According to r2SCAN, MgZr(BO3)2 [R-3] has a modulus of elasticity in shear of 82 GPa and a Young's modulus of 209 GPa. According to PBEsol, FeCoAlSi [F-43m] has a modulus of elasticity in shear of 138 GPa and a Young's modulus of 347 GPa. According to r2SCAN+rVV10, KCu2Se2 [I4/mmm] has a modulus of elasticity in shear of 17 GPa and a Young's modulus of 46 GPa. At the r2SCAN+U+rVV10 level, TlPbMn2SeBr5 [P21/m] shows a modulus of elasticity in shear of 14 GPa and a Young's modulus of 36 GPa.